{"formula": "m-HfO2", "case": "Sn–H defect pair (Sn_{Hf}–H_{i}), q = -1", "xc": "r²SCAN", "Bader charge of O (mean over 2 atoms 2.9 Å from the defect's centre) [e]": -1.33, "Bader charge of O (one atom 3.4 Å from the defect's centre) [e]": -1.35, "Bader charge of O (mean over 2 atoms 3.6 Å from the defect's centre) [e]": -1.31, "Bader charge of Hf (one atom 3.8 Å from the defect's centre) [e]": 2.59, "Bader charge of O (one atom 3.9 Å from the defect's centre) [e]": -1.29, "Bader charge of O (one atom 4.1 Å from the defect's centre) [e]": -1.28}
{"formula": "α-Al2O3", "case": "As incorporated on the Al sublattice (As_{Al}), charge +2, atom: O with 1 As at 1.80 Å and 3 Al at 1.93 to 2.12 Å, 1.8 Å from the defect", "xc": "r²SCAN", "Bader charge of O (ground state) [e]": -1.43, "change in the Bader charge of O (from the perfect crystal) [e]": 0.24}